Computed values

| Crystal | Symmetry | Case | Functional | Ionization potential (IP) [eV] |
|---|---|---|---|---|
| Sr3CaTi4O12 | C2 | (20-3) surface | r2SCAN meta-GGA | 5.72 |
| orthorhombic silver gallium sulfide | - | (0 1 0) surface plane | r2SCAN meta-GGA | 6.17 |